At the WC level, LaLuTa2N4O2 (space group Fmm2, No. 42) (remark: doubtful: it includes the strain energy of another functional's geometry) shows a formation energy from the elements of -2.0 eV per atom. At the DFT-LDA level, Ti6NbWFe4 (space group I4/mmm, No. 139) shows a density of states within about 0.4 eV of the Fermi energy of 0.776 states/eV per atom. According to SevenNet-0 (machine-learned potential), Hf3Au5 (space group P4/mmm, No. 123) has a C44 of 24.79 GPa, a VRH Poisson's ratio of 0.450, an aggregate compressional wave velocity VP of 3.236 km/s, a transverse acoustic velocity vT in polycrystalline form of 0.974 km/s and a Debye temperature (elastic) of 123.8 K. According to DFT (PBEsol), Ni2CuAgIn2 (space group Amm2, No. 38) has a computed energy gap of 0.0 eV.